DFT results

compound; case; theory; remark; result
gaseous Rh(thd)⁻; doublet, anion of: (2,2,6,6-tetramethyl-3,5-heptanedionato)rhodium; ωB97X-D3(BJ); a ground state's spin is unsure; "Rh-O distance (center to ligand) 2.164 Å; O-Rh-O angle 90 degrees"
transition state of the gas-phase ligand exchange Rh(acac)(cod) + Si2H6 → RhH(cod) + CH3C(O)CHC(CH3)OSiH2SiH3; "singlet path; acac: acetylacetonate, cod: 1,5-cyclooctadiene"; ωB97X-D3(BJ); -; "Rh-O distance (breaking bond) 2.10 Å; Rh-O Mayer bond order (breaking bond) 0.41; Si-H distance (breaking bond) 1.57 Å; Si-H Mayer bond order (breaking bond) 0.62; Rh-H distance (forming bond) 1.72 Å; Rh-H Mayer bond order (forming bond) 0.34"
gaseous RhOBr; name: bromooxorhodium; ωB97X-D3(BJ); -; "Rh-O distance 1.649 Å; Rh-Br distance 2.345 Å; Br-Rh-O angle 127 degrees"
gaseous Rh(acac)(C2H4)2; acac: acetylacetonato; PBE0-D3(BJ); -; "Rh-O distance (centre to ligand) 2.037 Å; Rh-C distance (centre to ligand) 2.101 Å; intrinsic atomic orbital charge on the central Rh 0.70 e; Bader charge on the central Rh 0.72 e"